Relaxed structures from a DFT study of these cases:
- a layer of atomic F on the Al-terminated γ-TiAl(110) surface; indices of the four-atom cell, 10.2 F atoms/nm²
- subsurface interstitial F under the Al-terminated γ-TiAl(110) surface; indices of the four-atom cell
- inward diffusion of F at the Al-terminated γ-TiAl(110) surface; indices of the four-atom cell
- outward diffusion of F at the Al-terminated γ-TiAl(110) surface; indices of the four-atom cell
- the transition state for diffusion of F into the Al-terminated γ-TiAl(110) surface; indices of the four-atom cell

They can include metastable forms, forms that only their symmetry keeps from distorting, and reference structures, such as a clean host or a free molecule. Many lattices were held, and may come from another functional. Learned potentials proposed many of the starting structures, and made any amorphous part.

A slab (30 Al, 7 F and 24 Ti atoms), relaxed in rev-vdW-DF2 with the first 18 atoms held:
61
Lattice="8.5959 0 0 -2.7507 7.9604 0 0 0 24.7" pbc="T T F"
Al 4.298 0 5.5
Al -0.459 1.327 5.5
Al 3.381 2.654 5.5
Al -1.375 3.98 5.5
Al 2.464 5.307 5.5
Al -2.292 6.634 5.5
Ti 1.92 0.663 6.904
Ti 5.759 1.99 6.904
Ti 1.003 3.317 6.904
Ti 4.842 4.644 6.904
Ti 0.086 5.97 6.904
Ti 3.925 7.297 6.904
Al 4.298 0 8.307
Al -0.459 1.327 8.307
Al 3.381 2.654 8.307
Al -1.375 3.98 8.307
Al 2.464 5.307 8.307
Al -2.292 6.634 8.307
Ti 1.915 0.665 9.734
Ti 5.764 1.992 9.735
Ti 0.992 3.313 9.734
Ti 4.853 4.646 9.733
Ti 0.078 5.966 9.729
Ti 3.934 7.301 9.735
Al 4.315 0.004 11.114
Al 8.124 1.315 11.135
Al 3.392 2.658 11.12
Al 7.202 3.973 11.132
Al 2.484 5.308 11.113
Al 6.293 6.63 11.118
Ti 1.921 0.667 12.486
Ti 5.766 1.988 12.544
Ti 0.984 3.304 12.477
Ti 0.094 5.962 12.467
Ti 3.931 7.294 12.549
Ti 4.846 4.638 12.559
Al 4.324 0.02 13.896
Al 3.382 2.62 13.907
Al 2.489 5.291 13.873
Al -2.256 6.637 13.879
Al 8.111 1.29 13.973
Al 7.19 3.99 13.954
Ti 0.235 5.979 15.137
Ti 0.961 3.349 15.182
Ti 1.962 0.632 15.266
Ti 5.689 1.937 15.445
Ti 4.603 4.513 15.429
Ti 3.801 7.214 15.45
F 5.588 6.124 16.281
Al -0.269 1.334 16.758
Al 2.998 2.469 16.777
Al 1.424 7.928 16.779
F 5.881 3.608 16.963
Al -0.922 4.012 17.027
Al -1.546 6.946 17.04
F 3.607 5.638 17.125
Al 1.913 5.113 17.179
F -0.629 2.627 18.195
F 2.516 3.644 18.202
F -1.355 5.475 18.152
F 1.535 6.57 18.25

A slab (30 Al, 7 F and 24 Ti atoms), relaxed in rev-vdW-DF2 with the first 18 atoms held:
61
Lattice="8.5959 0 0 -2.7507 7.9604 0 0 0 24.7" pbc="T T F"
Al 4.298 0 5.5
Al -0.459 1.327 5.5
Al 3.381 2.654 5.5
Al -1.375 3.98 5.5
Al 2.464 5.307 5.5
Al -2.292 6.634 5.5
Ti 1.92 0.663 6.904
Ti 5.759 1.99 6.904
Ti 1.003 3.317 6.904
Ti 4.842 4.644 6.904
Ti 0.086 5.97 6.904
Ti 3.925 7.297 6.904
Al 4.298 0 8.307
Al -0.459 1.327 8.307
Al 3.381 2.654 8.307
Al -1.375 3.98 8.307
Al 2.464 5.307 8.307
Al -2.292 6.634 8.307
Ti 1.921 0.667 9.74
Ti 5.757 1.988 9.742
Ti 0.996 3.316 9.733
Ti 4.85 4.645 9.728
Ti 0.075 5.967 9.728
Ti 3.933 7.3 9.726
Al 4.302 0.007 11.119
Al 8.131 1.323 11.128
Al 3.389 2.652 11.133
Al 7.207 3.967 11.128
Al 2.476 5.304 11.106
Al 6.3 6.636 11.124
Ti 1.926 0.667 12.521
Ti 0.981 3.305 12.489
Ti 4.859 4.64 12.515
Ti 0.087 5.964 12.472
Ti 3.924 7.299 12.491
Ti 5.766 1.98 12.567
Al 2.498 5.275 13.849
Al 4.312 0.036 13.921
Al 8.131 1.305 13.948
Al 3.402 2.626 13.947
Al 7.196 3.966 13.949
Al 6.299 6.619 13.935
Ti 0.257 5.946 15.149
Ti 0.974 3.313 15.197
Ti 1.891 0.519 15.338
Ti 4.761 4.629 15.329
Ti 3.855 7.33 15.288
Ti 5.845 2.015 15.547
Al 3.132 2.475 16.681
Al 1.481 7.942 16.732
Al -0.225 1.179 16.814
F 6.111 5.305 16.806
F 3.829 5.827 16.852
Al 2.106 5.193 17.029
Al -0.904 3.95 17.215
Al -1.434 6.773 17.177
F 6.143 3.014 17.39
F 2.798 3.79 18.042
F -0.207 2.51 18.193
F 1.803 6.618 18.159
F -0.862 5.382 18.428

A slab (30 Al, 7 F and 24 Ti atoms), relaxed in rev-vdW-DF2 with the first 18 atoms held:
61
Lattice="8.5959 0 0 -2.7507 7.9604 0 0 0 24.7" pbc="T T F"
Al 4.298 0 5.5
Al -0.459 1.327 5.5
Al 3.381 2.654 5.5
Al -1.375 3.98 5.5
Al 2.464 5.307 5.5
Al -2.292 6.634 5.5
Ti 1.92 0.663 6.904
Ti 5.759 1.99 6.904
Ti 1.003 3.317 6.904
Ti 4.842 4.644 6.904
Ti 0.086 5.97 6.904
Ti 3.925 7.297 6.904
Al 4.298 0 8.307
Al -0.459 1.327 8.307
Al 3.381 2.654 8.307
Al -1.375 3.98 8.307
Al 2.464 5.307 8.307
Al -2.292 6.634 8.307
Ti 1.932 0.668 9.735
Ti 5.746 1.986 9.731
Ti 1.018 3.316 9.726
Ti 4.823 4.634 9.74
Ti 0.103 5.982 9.718
Ti 3.911 7.294 9.742
Al 4.31 0.01 11.12
Al 8.122 1.313 11.122
Al 3.394 2.653 11.132
Al 7.21 3.976 11.109
Al 2.468 5.3 11.133
Al 6.283 6.629 11.122
Ti 1.963 0.683 12.495
Ti 5.733 1.975 12.537
Ti 1.042 3.286 12.482
Ti 0.128 6.012 12.454
Ti 4.844 4.616 12.552
Ti 3.917 7.317 12.572
Al -1.363 3.944 13.806
Al -2.202 6.699 13.829
Al -0.442 1.312 13.869
Al 2.08 5.172 13.989
Al 1.52 7.953 14.014
Al 3.365 2.634 14.087
F 3.793 5.772 14.306
Ti 0.829 3.282 15.315
Ti -0.097 5.887 15.284
Ti 1.893 0.638 15.354
Ti 5.909 1.953 15.417
Ti 5.317 4.788 15.488
Ti 4.358 7.476 15.62
Al 4.205 0.029 16.732
F 3.744 5.607 16.76
Al -0.283 1.413 17.009
Al 2.717 2.358 17.044
Al 2.004 5.048 17.018
Al -1.918 6.77 17.005
F 5.783 3.495 17.056
Al -1.025 4.148 17.279
F 1.762 6.579 18.009
F 2.763 3.769 18.235
F -0.696 2.713 18.404
F -1.578 5.477 18.454

A slab (30 Al, 7 F and 24 Ti atoms), relaxed in rev-vdW-DF2 with the first 18 atoms held:
61
Lattice="8.5959 0 0 -2.7507 7.9604 0 0 0 24.7" pbc="T T F"
Al 4.298 0 5.5
Al -0.459 1.327 5.5
Al 3.381 2.654 5.5
Al -1.375 3.98 5.5
Al 2.464 5.307 5.5
Al -2.292 6.634 5.5
Ti 1.92 0.663 6.904
Ti 5.759 1.99 6.904
Ti 1.003 3.317 6.904
Ti 4.842 4.644 6.904
Ti 0.086 5.97 6.904
Ti 3.925 7.297 6.904
Al 4.298 0 8.307
Al -0.459 1.327 8.307
Al 3.381 2.654 8.307
Al -1.375 3.98 8.307
Al 2.464 5.307 8.307
Al -2.292 6.634 8.307
Ti 1.926 0.664 9.728
Ti 5.752 1.985 9.729
Ti 1.017 3.317 9.729
Ti 4.827 4.636 9.738
Ti 0.101 5.98 9.723
Ti 3.913 7.294 9.744
Al 4.305 0.007 11.119
Al 8.124 1.315 11.119
Al 3.396 2.657 11.128
Al 7.212 3.976 11.113
Al 2.472 5.299 11.14
Al 6.286 6.62 11.128
Ti 1.949 0.673 12.474
Ti 5.742 1.973 12.523
Ti 1.041 3.286 12.49
Ti 0.115 6.005 12.47
Ti 4.87 4.611 12.566
Ti 3.919 7.312 12.558
Al 7.226 3.957 13.825
Al -0.46 1.332 13.881
Al -2.207 6.717 13.882
Al 3.37 2.628 14.017
Al 2.097 5.201 13.971
Al 1.535 7.936 14.003
F 3.85 5.594 14.36
Ti 1.915 0.706 15.292
Ti 0.844 3.308 15.278
Ti -0.065 5.861 15.344
Ti 5.8 2.012 15.395
Ti 4.186 7.472 15.509
Ti 5.379 4.794 15.595
Al 4.213 0.03 16.736
F 3.746 5.603 16.802
Al -2.008 6.857 16.808
Al -0.326 1.359 16.857
Al 2.789 2.372 16.997
F 5.837 3.476 17.11
Al 2.001 5.108 17.069
Al -0.981 4.19 17.456
F 1.786 6.635 18.068
F 2.722 3.762 18.207
F -0.612 2.521 18.261
F -1.225 5.055 18.905

A slab (30 Al, 7 F and 24 Ti atoms), relaxed in rev-vdW-DF2 with the first 18 atoms held:
61
Lattice="8.5959 0 0 -2.7507 7.9604 0 0 0 24.7" pbc="T T F"
Al 4.298 0 5.5
Al -0.459 1.327 5.5
Al 3.381 2.654 5.5
Al -1.375 3.98 5.5
Al 2.464 5.307 5.5
Al -2.292 6.634 5.5
Ti 1.92 0.663 6.904
Ti 5.759 1.99 6.904
Ti 1.003 3.317 6.904
Ti 4.842 4.644 6.904
Ti 0.086 5.97 6.904
Ti 3.925 7.297 6.904
Al 4.298 0 8.307
Al -0.459 1.327 8.307
Al 3.381 2.654 8.307
Al -1.375 3.98 8.307
Al 2.464 5.307 8.307
Al -2.292 6.634 8.307
Ti 1.907 0.654 9.734
Ti 5.764 1.987 9.712
Ti 1.008 3.318 9.736
Ti 4.843 4.645 9.736
Ti 0.079 5.973 9.736
Ti 3.932 7.303 9.742
Al 8.135 1.322 11.13
Al 3.387 2.663 11.104
Al 7.213 3.988 11.113
Al 2.472 5.323 11.131
Al 6.288 6.631 11.145
Al 1.553 7.952 11.126
Ti 5.749 1.986 12.446
Ti 1.916 0.668 12.487
Ti 1.026 3.328 12.507
Ti 0.081 5.981 12.501
Ti 4.847 4.669 12.566
Ti 3.923 7.306 12.595
Al 8.124 1.288 13.935
Al 3.411 2.707 13.855
Al 7.21 3.972 13.859
Al 2.431 5.336 13.891
Al -2.289 6.652 14.033
Al 1.581 7.946 13.956
Ti 2.005 0.912 15.235
Ti 5.759 1.978 15.229
Ti 0.809 3.383 15.265
Ti 0.123 5.955 15.34
Ti 3.955 7.039 15.676
F 4.068 4.964 15.952
Ti 5.963 4.573 16.18
Al 3.392 2.818 16.6
Al 4.138 0.189 16.75
Al 8.108 1.352 16.688
Al -1.895 7.048 16.723
Al 1.918 5.51 17.637
Al -0.339 3.865 17.691
F 3.46 6.442 17.714
F 2.952 3.952 17.99
F 6.552 4.248 18.114
F 1.278 7.2 18.323
F -0.441 2.19 18.419
F 0.705 4.737 18.887

A slab (30 Al, 7 F and 24 Ti atoms), relaxed in rev-vdW-DF2 with the first 18 atoms held:
61
Lattice="8.5959 0 0 -2.7507 7.9604 0 0 0 24.7" pbc="T T F"
Al 4.298 0 5.5
Al -0.459 1.327 5.5
Al 3.381 2.654 5.5
Al -1.375 3.98 5.5
Al 2.464 5.307 5.5
Al -2.292 6.634 5.5
Ti 1.92 0.663 6.904
Ti 5.759 1.99 6.904
Ti 1.003 3.317 6.904
Ti 4.842 4.644 6.904
Ti 0.086 5.97 6.904
Ti 3.925 7.297 6.904
Al 4.298 0 8.307
Al -0.459 1.327 8.307
Al 3.381 2.654 8.307
Al -1.375 3.98 8.307
Al 2.464 5.307 8.307
Al -2.292 6.634 8.307
Ti 1.919 0.66 9.744
Ti 5.758 1.984 9.72
Ti 1.002 3.318 9.725
Ti 4.843 4.652 9.723
Ti 0.088 5.97 9.743
Ti 3.928 7.302 9.738
Al 4.306 0.008 11.125
Al -0.458 1.329 11.133
Al 3.401 2.67 11.117
Al 7.192 3.99 11.115
Al 2.467 5.309 11.13
Al 6.298 6.64 11.124
Ti 1.901 0.624 12.491
Ti 5.753 1.974 12.492
Ti 0.894 3.372 12.457
Ti 4.815 4.676 12.508
Ti 0.093 5.986 12.5
Ti 3.915 7.293 12.528
Al 7.17 3.988 13.923
Al 2.489 5.329 13.945
Al 4.363 0.021 13.951
Al 8.009 1.267 13.973
F 2.008 2.302 13.955
Al -2.303 6.663 13.965
Al 3.802 2.779 14.056
Ti 0.141 5.974 15.242
Ti 2.036 0.674 15.38
Ti 0.766 3.364 15.407
Ti 4.872 4.735 15.373
Ti 5.806 1.957 15.542
Ti 3.853 7.245 15.457
Al -0.359 1.279 16.686
Al -2.028 6.848 16.702
Al 1.437 7.952 16.867
F 5.686 3.56 17.02
F 3.811 5.671 17.004
Al 2.775 2.415 17.12
Al 2.025 5.164 17.153
Al -1.085 4.009 17.382
F -1.837 5.639 18.033
F 2.711 3.801 18.317
F 1.721 6.598 18.255
F -0.822 3.344 18.921

A slab (30 Al, 7 F and 24 Ti atoms), relaxed in rev-vdW-DF2 with the first 18 atoms held:
61
Lattice="8.5959 0 0 -2.7507 7.9604 0 0 0 24.7" pbc="T T F"
Al 4.298 0 5.5
Al -0.459 1.327 5.5
Al 3.381 2.654 5.5
Al -1.375 3.98 5.5
Al 2.464 5.307 5.5
Al -2.292 6.634 5.5
Ti 1.92 0.663 6.904
Ti 5.759 1.99 6.904
Ti 1.003 3.317 6.904
Ti 4.842 4.644 6.904
Ti 0.086 5.97 6.904
Ti 3.925 7.297 6.904
Al 4.298 0 8.307
Al -0.459 1.327 8.307
Al 3.381 2.654 8.307
Al -1.375 3.98 8.307
Al 2.464 5.307 8.307
Al -2.292 6.634 8.307
Ti 1.921 0.659 9.735
Ti 5.752 1.986 9.73
Ti 1.016 3.32 9.732
Ti 4.832 4.641 9.731
Ti 0.091 5.971 9.733
Ti 3.928 7.297 9.736
Al 4.308 0.004 11.121
Al 8.134 1.324 11.114
Al 3.385 2.652 11.126
Al 7.21 3.981 11.112
Al 2.475 5.311 11.127
Al 6.297 6.627 11.127
Ti 1.923 0.655 12.502
Ti 5.762 1.988 12.498
Ti 1.002 3.324 12.496
Ti 4.817 4.641 12.536
Ti 0.11 5.98 12.486
Ti 3.919 7.3 12.536
Al 4.318 0.029 13.945
Al 8.132 1.284 13.899
Al 3.381 2.665 13.933
Al 7.18 4.013 13.859
Al 2.479 5.303 13.947
Al 6.292 6.649 13.934
Ti 0.75 3.324 15.239
Ti 0.143 5.962 15.195
Ti 1.967 0.775 15.297
Ti 5.876 1.995 15.349
Ti 4.947 4.679 15.362
Ti 3.866 7.275 15.454
Al -0.391 1.307 16.635
F 3.523 3.818 16.603
Al -2.007 6.854 16.649
Al 4.114 0.122 16.786
F 5.843 3.525 16.937
Al 2.483 2.419 17.23
Al 2.059 5.28 17.174
F 3.715 6.076 17.219
Al -1.005 4.05 17.278
F -1.781 5.654 17.992
F 1.49 6.747 18.16
F 2.116 3.868 18.42
F -0.745 3.29 18.78
